First-principles data

| Compound | Symmetry | System | Theory | Remark | Result |
|---|---|---|---|---|---|
| V3CN2 | Amm2 | cell parameters taken from Ta3CN2 | PBEsol+DMFT | - | largest lasting moment of a d shell in the paramagnet 0.132 μB; largest instantaneous moment of a d shell 1.770 μB; mass enhancement of the quasiparticles 1.317 |
| In4PAs3 | C2/m | - | r²SCAN | - | density of states within about 0.4 eV of the Fermi level 0.463 states/eV per atom |
| NiZrHf2 | P4/mmm | - | PBEsol | - | density of states within about 0.2 eV of the Fermi level 0.799 states/eV per atom; mean Fermi velocity 3.387 10⁵ m/s; shear modulus (Hill average) 55.40 GPa; Young's modulus (Hill average) 145.2 GPa; elastic constant C11 219.8 GPa; elastic constant C12 74.38 GPa |
| Sn3ZnO4 | Pmm2 | - | r2SCAN+rVV10 | - | energy of formation -1.36 eV/atom |
| Ni7Mn | Fm-3m | - | PBEsol | - | net moment 0.97 μB/atom |
| Al6Ni2PtCoRu2 | I4mm | - | HSE06 | - | density of states within about 0.4 eV of the Fermi level 0.216 states/eV per atom; spin polarisation near the Fermi level 6.95 %; largest spin moment on one atom 1.540 μB; energy of mixing from RuPtNiAl3 and RuCoNiAl3 in the P4mm structure -57.55 meV/atom |
| Ni2Ge3O8 | C2/m | - | PBEsol | - | bulk modulus 159 GPa |
| Nb2ZrYGe2 | P4mm | - | PBEsol | - | calculated band gap 0.00 eV |
| HgMg7O8 | Pmmm | - | PBEsol | - | volume 10.1 Å³/atom |
| CdPd2Mg | Fm-3m | - | optB88-vdW | doubtful: it includes the strain energy of another functional's geometry | energy of formation -0.56 eV/atom |
| Cu2Be2Ca3As4 | P-3m1 | - | PET-OMAD-S (machine-learned potential) | - | shear modulus (Hill average) 43.93 GPa; Young's modulus (Hill average) 108.7 GPa; elastic constant C11 154.8 GPa; elastic constant C12 45.28 GPa; elastic constant C13 34.74 GPa; elastic constant C33 98.53 GPa |
| AgBaO2 | C2/m | cell parameters taken from SrAgO2 | PBEsol | - | mean distance to the nearest neighbour 2.127 Å; mean distance from the Ba site to its 6 nearest neighbours 2.547 Å |
| Ru2LaBGe2 | P4/mmm | - | PBEsol | - | density 8.593 g/cm³; mean distance to the nearest neighbour 2.344 Å; lattice constant a 4.155 Å; lattice constant c 5.564 Å; mean distance from the La site to its 2 nearest neighbours 2.782 Å |
| AlNbN2 | P3m1 | - | r²SCAN | - | density of states within about 0.2 eV of the Fermi level 0.451 states/eV per atom; mean Fermi velocity 3.007 10⁵ m/s; Drude plasma energy (mean over directions) 3.182 eV; Drude plasma energy (in the basal plane) 3.170 eV; Drude plasma energy (along c) 3.205 eV; resistivity times mean free path, ρλ (mean over directions) 16.38 10⁻¹⁶ Ω m² |
| AlP3 | R-3m | - | PET-MAD-S 1.6 (machine-learned potential) | - | volume 17.2 Å³/atom |
| MgNaKSiS4 | I222 | - | r²SCAN | - | density 2.291 g/cm³; mean distance to the nearest neighbour 2.418 Å; lattice constant a 6.295 Å; lattice constant b 7.277 Å; lattice constant c 7.683 Å; mean distance from Na to its 14 nearest neighbours 3.362 Å |
| HgPtF6 | R-3 | - | LDA | - | static permittivity 6.9 |
| Ga2NiZr6 | P-62m | at 6 GPa | HSE06 | doubtful: the k-mesh, or the interpolation on it, may be too coarse | density of states within about 0.2 eV of the Fermi level 0.879 states/eV per atom |
| Ni2YGeSb | I4mm | - | PET-OMat-S (machine-learned potential) | without LO-TO splitting | top optical phonon 260 cm-1 |
| Sn2MoHfS8 | C2/m | - | HSE03 | - | density of states within about 0.4 eV of the Fermi level 0.327 states/eV per atom |
| Na2MoOBr5 | I4mm | - | MACE-MPA-0 (machine-learned potential) | not the ground state; without LO-TO splitting | top optical phonon 903 cm-1 |
| Bi4SeTe5 | R-3m | - | GFN1-xTB (tight binding) | without LO-TO splitting | top optical phonon 213 cm-1 |
| WC-type NbN | P-6m2 | +3% shear strain between [11-20] and [1-100] | PBEsol | - | lowest optical phonon at the zone centre (negative if imaginary) 522.5 cm⁻¹ |
| AlZnPTe | R3m | - | PBEsol | - | energy of formation -0.41 eV/atom |